Computed values

Q: What does r2SCAN give for Ge in hcp Ru at the symmetric tilt grain boundary with boundary plane (101̄2) and rotation axis [12̄10] (replacing the least crowded ruthenium atom, one solute atom for every 0.69 nm²) (remark: this method missed its lab check)?
A: The segregation energy from a substitutional site in bulk Ru (negative if bound) is 0.00 eV.

Q: What does RPBE on r2SCAN geometries give for vacancy-mediated migration of Y in ScAl (space group Pm3̄m) (begun from Y on an Al site and an Al vacancy, lowest pair configuration with Y relocated to an Sc site) (remark: the same calculation in r2SCAN missed its lab check; the whole cell distorts, so it may depend on the cell's size; an upper bound)?
A: The activation energy of diffusion at a fixed vacancy concentration is 2.23 eV.

Q: What does r2SCAN give for wurtzite ZnO with Be on 8.33% of the cation sites ((0001) film at +3% biaxial strain, one quasi-random Zn44Be4O48 cell) (remark: the same calculation in r2SCAN+rVV10 missed its lab check)?
A: The optical permittivity perpendicular to c is 4.21 and the optical permittivity along c is 4.19.

Q: What does ωB97M-V//r2SCAN+rVV10 give for H2 adsorbed on fluorinated anatase TiO2(101), with 5.2 terminal F and 5.2 bridging F per nm² (coverage 0.86 per nm², intact) (remark: not checked against measurements)?
A: The adsorption energy (negative if bound) is -0.07 eV.

Task: estimate the LDA result for Ca-Nb co-doped wurtzite GaN with 25% Ca and 12.5% Nb on the cation sites (stress-free, single Ga₃₀Ca₁₂Nb₆N₄₈ special quasirandom structure, lowest-barrier path found without constraints for polarization reversal in 48 formula units) (remark: not checked against measurements).
Answer: switching barrier 52.8 meV per formula unit

Q: What does rev-vdW-DF2 give for an ordered monolayer of the phosphonic acid C18H39O3P (R-PO(OH)2 → RPO3H* + H*, R = octadecyl, H* on a surface anion) on bare hexagonal La2O3(0001) (2.99 molecules per nm², 2 per cell) (remark: not checked against measurements; protons moved, so the layer isn't quite the equation's product; includes a rearrangement of the surface)?
A: The reaction energy per molecule (from the uncoated surface and the gas, negative if favourable) is -4.96 eV and the reaction energy per area (from the uncoated surface and the gas, negative if favourable) is -14.8 eV/nm².

Task: estimate the ωB97M-V/SMD//B3LYP-D4 result for the breaking of the Y-O bond in a cluster model of Y₂O₃, Y(OH)₂(H₂O)-OY(OH)₂(H₂O), on reaction with H₃PO₄ in the aqueous phase (plus 3 explicit H2O, etchant conc. 1 M, route beginning with attachment of the incoming group to the metal) (remark: this method missed its lab check; the change with temperature is unreliable; the metal has fewer neighbors than in many solids, so may react far more easily than its film; the metal may hold too few waters; ωB97M-V's barriers on metals are below measured ones; forms with a further bridge, which can be much lower, were left out).
Answer: Gibbs energy barrier at 80 °C (largest rise from the reactants or any minimum reached first, even off the path) 47.7 kJ/mol, log10 of the Eyring rate per bond in s⁻¹ (80 °C, 1 mol/L of etchant) 5.8, Gibbs energy barrier at 160 °C (largest rise from the reactants or any minimum reached first, even off the path) 48.8 kJ/mol and log10 of the Eyring rate per bond in s⁻¹ (160 °C, 1 mol/L of etchant) 7.1

Task: estimate the r2SCAN+rVV10 result for a 5-atom Pd cluster on bare ZrN(100) (lowest form found, unreacted with the surface) (remark: this method missed its lab check; the program warned about an electronic state).
Answer: binding energy per atom against isolated adatoms (positive if bound) 0.52 eV, energy to detach one atom as an isolated adatom 0.91 eV, binding energy per atom against free atoms (positive if bound) 3.99 eV and energy to split into adsorbed clusters of 3 and 2 atoms 1.19 eV

Q: What does RPBE//rev-vdW-DF2 give for CH₃CH₂OH(ads) → CH₃CH₂O(ads) + H(ads) on Me-amd-precovered (2.5 nm⁻²) Ir(111) (1.61 nm² cell, Me-amd: N,N'-dimethylacetamidinate)?
A: The activation barrier from the adsorbed reactant is 0.88 eV and the reverse activation barrier from the separately adsorbed products is 0.38 eV.

Q: What does LAK on r2SCAN geometries give for an In atom (bonded to 4 O at 2.04 to 2.08 Å) in amorphous indium zinc oxide with an atomic In:Zn ratio of 1:3 (sample 5, generated by quenching, no defect introduced) (remark: such values missed their lab check, which had only other elements; a learned potential made the glass)?
A: The quadrupole coupling C_Q of ¹¹⁵In is -199 MHz.

Task: estimate the optB88-vdW on rev-vdW-DF2 geometries result for an ordered monolayer of the aminosilane C14H16F17NSi (O-H* + R-SiMe2(NMe2) → O-SiMe2R* + HNMe2, R = 1H,1H,2H,2H-perfluorodecyl) on hydroxylated rutile SnO2(110), with 4.7 terminal OH and 4.7 bridging OH per nm² (Γ = 3.11 molecules nm⁻², 2/cell) (remark: not checked against measurements; sensitive to the slab's thickness).
Answer: reaction energy per molecule (from the uncoated surface and the gas, negative if favourable) -1.41 eV

Task: estimate the optB86b-vdW result for a PtSSe (S-Pt-Se from the bottom) on PtS₂ bilayer sliding from AbC AbC to AbC BcA stacking (sites labeled bottom to top, uppercase for anions and lowercase for cations, strained to the same lattice parameter) (remark: not checked against measurements).
Answer: lattice constant 3.582 Å, change in the electrostatic potential step (vacuum above minus below) 19.9 mV and switchable 2D polarization (half the magnitude of the change in the vertical dipole per area) 0.088 pC/m